Crystal & Symmetry & Case & Functional & N(E) within ~0.2 eV of E$_F$ [states/eV per atom] & Average Fermi velocity [10⁵ m/s] & E$_{strained}$ − E$_{unstrained}$ [meV per atom] & Uniaxial tensile stress (negative in compression) [GPa] \\
\hline
B2 AlRu & Pm$\bar{3}$m & +2.4% axial strain in the [110] direction & PBEsol & 0.780 & 5.624 & 7.020 & 6.901 \\